Simulation summary

PtSnS2Se2 (P3m1, trigonal), Bi on the Pt site (site 2 of 2), 16.7% Bi by r2SCAN+D3(BJ) (remark: doubtful) -> net spin moment of the cell 0.126 μB, largest spin moment on one atom 0.013 μB
MgMnO3 (R-3), Sn substituting for Mg, 1 in 8 by r2SCAN meta-GGA -> net spin moment of the cell 2.001 μB, largest spin moment on one atom 3.395 μB
Mg2ZnO3 (P-3m1), Cl substituting for O (next to 3 Mg and 3 Zn), 1 in 12 by DFT (PBE) (remark: doubtful) -> net spin moment of the cell 0.091 μB, largest spin moment on one atom 0.011 μB
BAs, Ge on the As site in a sheet, 1 in 16 by PBE+D3 (remark: doubtful) -> net spin moment of the cell 0.500 μB, largest spin moment on one atom 0.021 μB
ordered In0.5Ga1.5O3 (Cm, monoclinic), Pb on the Ga site (site 2 of 3), 11.1% Pb by DFT (PBE) (remark: doubtful) -> net spin moment of the cell 0.416 μB, largest spin moment on one atom 0.088 μB
SnPb3S4 (P4/mmm, tetragonal), neutral S antisite on the Sn site, 32-atom cell by DFT (PBE) (remark: doubtful: the moment doesn't fit the electron count, so bands are partly filled on this k-mesh) -> net spin moment of the cell 1.798 μB, largest spin moment on one atom 0.773 μB
hexagonal TiZnO3, vanadium on the Ti site, 1 in 8 by r2SCAN meta-GGA -> net spin moment of the cell 1 μB, largest spin moment on one atom 0.780 μB
Al2InP3 (Cm, monoclinic), Hf on the In site (site 2 of 2), 1 in 6 by r2SCAN meta-GGA (remark: doubtful) -> net spin moment of the cell 1 μB, largest spin moment on one atom 0.380 μB
V3Ga3N8 (Pm, monoclinic), neutral H at an interstitial site, 28-atom cell by revPBE -> net spin moment of the cell 1 μB, largest spin moment on one atom 0.497 μB
LaSc3N4 (Cmmm), neutral N vacancy (next to 2 La and 4 Sc), 32-atom cell by DFT (PBE) -> net spin moment of the cell 1.035 μB, largest spin moment on one atom 0.036 μB
In4PN3 (P-43m, cubic), neutral In antisite on the P site, 32-atom cell by DFT (PBEsol) (remark: doubtful: the moment doesn't fit the electron count, so bands are partly filled on this k-mesh) -> net spin moment of the cell 2.962 μB, largest spin moment on one atom 0.761 μB
Cd4KP3 (R-3m, rhombohedral), Ag on the Cd site (3-fold site), under -3% of biaxial strain in the (0001) plane, 6.25% Ag by DFT (PBEsol) (remark: doubtful) -> net spin moment of the cell 0.420 μB, largest spin moment on one atom 0.036 μB
ordered Sn0.2Si0.8C (P3m1, trigonal), Ga on the Sn site, 1 in 7 by r2SCAN meta-GGA (remark: doubtful: the moment doesn't fit the electron count, so bands are partly filled on this k-mesh) -> net spin moment of the cell 0.556 μB, largest spin moment on one atom 0.058 μB
Sn4HfS10 (P-3m1, trigonal), Sb on the S site (site 3 of 5), 3.33% Sb by DFT-LDA (remark: doubtful: the moment doesn't fit the electron count, so bands are partly filled on this k-mesh) -> net spin moment of the cell 0.709 μB, largest spin moment on one atom 0.202 μB
Mo3S4Se2, I on the S site (site 3 of 4) in a sheet, 1 in 12 by DFT-LDA -> net spin moment of the cell 1 μB, largest spin moment on one atom 0.445 μB
VTi3Si4 (Pmmm, orthorhombic), Mn on the Ti site (site 2 of 3), 8.33% Mn by DFT (PBEsol) (remark: doubtful) -> net spin moment of the cell 1.724 μB
Cs2SnI6 (Fm-3m), neutral Cs vacancy, 36-atom cell by DFT (PBEsol) (remark: doubtful: the moment doesn't fit the electron count, so bands are partly filled on this k-mesh) -> net spin moment of the cell 0.847 μB, largest spin moment on one atom 0.039 μB
MnLiO2 (Fddd, orthorhombic), neutral H at an interstitial site, 32-atom cell by DFT (PBEsol) -> net spin moment of the cell 1 μB, largest spin moment on one atom 4.143 μB
ordered W0.75Mo0.25Te2 (P-6m2, hexagonal), As on the Te site (site 1 of 4), 12.5% As by r2SCAN+rVV10 (remark: doubtful: the cells may differ in a second way, such as a distortion that only some of them made, so their differences needn't come from the stated change) -> net spin moment of the cell 0.406 μB, largest spin moment on one atom 0.162 μB
α-Si3N4, C on the N site (site 4 of 4), 1 in 16 by PBE+D3 -> net spin moment of the cell 1 μB, largest spin moment on one atom 0.823 μB
ordered MgSn0.25Ge0.25Si0.5N2 (P1, triclinic), B on the Si site (site 1 of 2), 1 in 4 by PBEsol+D3 -> net spin moment of the cell 1 μB, largest spin moment on one atom 0.334 μB
ScGaO3 (R3c), neutral Sc vacancy, 40-atom cell by DFT-LDA -> net spin moment of the cell 3 μB, largest spin moment on one atom 0.382 μB
ordered YSc0.5Al0.5N2 (R3m, rhombohedral), neutral Al vacancy, 32-atom cell by DFT (PBEsol) (remark: doubtful: the moment doesn't fit the electron count, so bands are partly filled on this k-mesh) -> net spin moment of the cell 1.72 μB, largest spin moment on one atom 0.207 μB
hexagonal Gd2O3 (P-3m1), Y substituting for Gd, 1 in 12 by DFT (PBEsol) -> net spin moment of the cell 77 μB, largest spin moment on one atom 6.759 μB
InCu2ScO4 (P-3m1, trigonal), N on the O site (site 1 of 2), 1 in 16 by r2SCAN meta-GGA -> net spin moment of the cell 0.999 μB, largest spin moment on one atom 0.192 μB
hieratite (K2SiF6), neutral H at an interstitial site, 36-atom cell by PBE+D3(BJ) -> net spin moment of the cell 1 μB, largest spin moment on one atom 0.755 μB
Sn2AuIrZr2 (R3m, rhombohedral), Fe on the Ir site, 1 in 4 by DFT (PBEsol) -> net spin moment of the cell 0.918 μB, largest spin moment on one atom 0.734 μB
ordered AlP0.25Sb0.25As0.5 (I-4, tetragonal), neutral As vacancy (site 1 of 2), 32-atom cell by HSEsol (remark: doubtful) -> net spin moment of the cell 0.000 μB, largest spin moment on one atom 0.000 μB
ordered ZnIn0.5Al1.5O4 (P1, triclinic), neutral Al vacancy (site 1 of 3), 28-atom cell by DFT-LDA -> net spin moment of the cell 3 μB, largest spin moment on one atom 0.314 μB
Ge3N4 (I-43d, cubic), neutral N vacancy, 28-atom cell by DFT-LDA -> net spin moment of the cell 0.926 μB, largest spin moment on one atom 0.189 μB
BiSbTe3, neutral Bi antisite on the Te site (next to 3 Bi and 3 Sb) in a sheet, 20-atom cell by revPBE (remark: doubtful: the moment doesn't fit the electron count, so bands are partly filled on this k-mesh) -> net spin moment of the cell 0.768 μB, largest spin moment on one atom 0.085 μB
ordered AlP0.75As0.25 (R3m, rhombohedral), Te on the P site (site 2 of 3), 1 in 12 by PBE+D4 (remark: doubtful: the moment doesn't fit the electron count, so bands are partly filled on this k-mesh) -> net spin moment of the cell 0.627 μB, largest spin moment on one atom 0.105 μB